the reaction CpH* → (Cp)* + H* on Ru(10-11) by optB88-vdW//rev-vdW-DF2 (remark: not checked against measurements) → surface reaction energy ΔE, each adsorbate in its own cell -0.61 eV
reaction Ir(cod)(Cp)* + H* → Ir(cod)* + CpH* on Ir(111), cod: 1,5-cyclooctadiene by RPBE//rev-vdW-DF2 (remark: this method puts whole depositions too far uphill) → surface reaction energy ΔE, each adsorbate in its own cell -1.95 eV
adsorbed PF splitting into F* and P* on Si-terminated MnP-type RhSi(011) (cell axes ordered b < a < c) by rev-vdW-DF2 (remark: not checked against measurements) → surface reaction energy ΔE, each adsorbate in its own cell -1.16 eV
elementary step SiBr2CH3* → CH3* + SiBr2* over the Si termination of C49-TiSi2(021) indexed with a < c < b by optB88-vdW//rev-vdW-DF2 (remark: not checked against measurements) → surface reaction energy ΔE, each adsorbate in its own cell -0.18 eV
clean Mo(110), reaction SiH2(NEt2)2 → SiH(NEt2)2* + H* (SiH2(NEt2)2 = bis(diethylamino)silane) at a full inhibitor layer of (dimethylamino)trimethylsilane (bound by SiMe3(NMe2) → SiC5H14N* + ½ H2; 2.0 per nm²), A = 1.54 nm² per cell by rev-vdW-DF2//r2SCAN+rVV10 (remark: not checked against measurements; the inhibitors move aside, over an unknown barrier) → energy of the adsorbed products relative to the separated reactants -1.25 eV
Si(111), with one H on each top Si atom, etch step F2(g) → F (on a further H) + F (on a further Si), with the surface's Si-H parted, which frees HF (the first reaction of F2 near the Si-Si back bond of (*Si)3SiF), 1.15 nm² cell by r2SCAN+rVV10 (remark: not checked against measurements) → ΔE from the separated reactants to the product -6.76 eV
clean W(110), reaction Hf(NMe2)4 → C8H23HfN4* + H* (by C-H scission; Hf(NMe2)4 = tetrakis(dimethylamido)hafnium) at a full inhibitor layer of (dimethylamino)trimethylsilane (bound by SiMe3(NMe2) → SiC5H14N* + ½ H2; 2.0 per nm²), A = 1.48 nm² per cell by rev-vdW-DF2//r2SCAN+rVV10 (remark: not checked against measurements; the inhibitors move aside, over an unknown barrier) → energy of the adsorbed products relative to the separated reactants -0.10 eV
scission of chemisorbed CH2C(CH2)C(CH)CH into adsorbed CH2C(CH2)CCH and adsorbed CH on CsCl-type RuSi(110) with Ru/Si termination by rev-vdW-DF2 (remark: not checked against measurements; the surface itself rearranges) → surface reaction energy ΔE, each adsorbate in its own cell 0.47 eV
amorphous Si3N4 with 4.3×10¹⁴ cm⁻² NH2 and 4.3×10¹⁴ cm⁻² NH, reaction N-H* + ZrCp(NMe2)3 → N-Zr(NMe2)3* + CpH (ZrCp(NMe2)3 = (cyclopentadienyl)tris(dimethylamido)zirconium), A = 1.16 nm² per cell by ωB97M-V//r2SCAN+rVV10 (remark: not checked against measurements; includes a surface proton's move; its edge-sharing tetrahedra may be unusually reactive; one patch of a glass that a learned potential made; the slab has a lower form) → energy of the adsorbed products relative to the separated reactants -0.80 eV, energy of the separated products relative to the separated reactants -0.23 eV, by-product desorption energy 0.56 eV
reaction NbBr5* + Si* → NbBr4* + SiBr* on Si-terminated NbSi2(10-12) by rev-vdW-DF2 (remark: this method puts whole depositions too far uphill) → surface reaction energy ΔE, each adsorbate in its own cell -0.81 eV
amorphous SiO2 with 4.1×10¹⁴ OH/cm², reaction O-H* + O-Si(OEt)3* → (O)2Si(OEt)2* + EtOH (later ligand exchange; following O-H* + Si(OEt)4 → O-Si(OEt)3* + EtOH; the grafted Si is bonded to one O of the surface), A = 1.45 nm² per surface cell by ωB97M-V//r2SCAN+rVV10 with a CCSD(T) cluster correction (remark: not checked against measurements; one patch of a glass that a learned potential made) → overall reaction energy, products separated 0.96 eV, reaction energy ΔE before by-product desorption, products adsorbed 0.51 eV, product desorption energy 0.45 eV
reaction ZrCp2* + H* → Zr(Cp)* + CpH* on Si-terminated ZrSi2(021) (axes c < a < b) by RPBE//rev-vdW-DF2 (remark: this method puts whole depositions too far uphill) → surface reaction energy ΔE, each adsorbate in its own cell -0.06 eV
amorphous HfO2 with 6.7 OH per nm², reaction [C5H7O2]* + Ru(tmm)(CO)3 → [C5H7O2]Ru(tmm)(CO)2* + CO (Ru(tmm)(CO)3 = tricarbonyl(trimethylenemethane)ruthenium) at a full inhibitor layer of acetylacetone (enol) (bound by Hacac + OH* → C5H7O2* + H2O; 3.3 per nm²), less one molecule per cell,, 1.19 nm² cell by r2SCAN+rVV10 (remark: not checked against measurements; one patch of a glass that a learned potential made) → energy of the adsorbed products relative to the separated reactants 0.83 eV, energy of the separated products relative to the separated reactants 0.98 eV
reaction Rh(MeCp)(chd)* + H* → Rh(chd)* + MeCpH* on Rh(111), MeCpH: 1-methylcyclopentadiene, chd: 1,3-cyclohexadiene by r2SCAN+rVV10//rev-vdW-DF2 (remark: this method puts whole depositions too far uphill; the slab's lower magnetic state isn't used) → surface reaction energy ΔE, each adsorbate in its own cell -1.60 eV
amorphous InGaZnO4 with 6.9×10¹⁴ OH/cm², reaction O-GaEt2* + H2O → O-GaEt(OH)* + C2H6 (co-reactant's ligand exchange; following O-H* + GaEt3 → O-GaEt2* + C2H6; the grafted Ga is bonded to two O of the surface), A = 1.16 nm² per surface cell by HSE06-D3(BJ)//r2SCAN+rVV10 (remark: not checked against measurements; one patch of a glass that a learned potential made) → overall reaction energy, from separated reactants to separated products -0.80 eV, reaction energy ΔE, separated reactants → separated products, at the most favorable site found -1.00 eV, reaction energy from separated reactants to adsorbed products, before desorption -1.08 eV, product desorption energy 0.27 eV
CH2CHCH2* dissociation to CH2CHCH* and H* on the Co/Si-terminated CoSi(100) surface with 13.7 preadsorbed Si atoms per nm², in-plane cell area 1.17 nm² by rev-vdW-DF2 (remark: not checked against measurements; the surface itself rearranges; the layer rearranges into a higher form than its reference, and a lower one may exist) → surface reaction energy ΔE, each adsorbate in its own cell 0.31 eV
Mo(NH)(OH)* rearrangement to Mo(H2O)N* over Mo/N-terminated β-Mo2N(001) by RPBE//rev-vdW-DF2 (remark: this method puts whole depositions too far uphill) → surface reaction energy ΔE, each adsorbate in its own cell 1.38 eV
SiH2I(ads) → SiH2(ads) + I(ads) on Si-terminated IrSi(011) (axes b < a < c) by rev-vdW-DF2 (remark: not checked against measurements) → surface reaction energy ΔE, each adsorbate in its own cell -0.19 eV
*NiCl2 → *NiCl + *Cl on the Al/Ni-terminated NiAl(110) facet by rev-vdW-DF2 (remark: this method puts whole depositions too far uphill) → surface reaction energy ΔE, each adsorbate in its own cell 0.14 eV
MoOBr4* → MoOBr3* + Br* on the Si-terminated tetragonal MoSi2(112) surface by rev-vdW-DF2 (remark: this method puts whole depositions too far uphill; the surface itself rearranges) → surface reaction energy ΔE, each adsorbate in its own cell -1.45 eV
clean Cu(111), reaction HfI4 → HfI3* + I* at a full inhibitor layer of acetic acid (bound by AcOH → C2H3O2* + ½ H2; 6.7 per nm²), A = 1.48 nm² per cell by r2SCAN+rVV10 (remark: not checked against measurements; the inhibitors move aside, over an unknown barrier) → energy of the adsorbed products relative to the separated reactants -2.25 eV
CH3CHCH(ads) → CH2CHCH(ads) + H(ads) on Si-terminated PtSi(011) (axes b < a < c) by rev-vdW-DF2 (remark: not checked against measurements) → surface reaction energy ΔE, each adsorbate in its own cell -0.65 eV
scission of CH3NCH2* into CH3NCH* and H* on γ-TiAl(110) terminated by Al by rev-vdW-DF2 (remark: not checked against measurements) → surface reaction energy ΔE, each adsorbate in its own cell -0.46 eV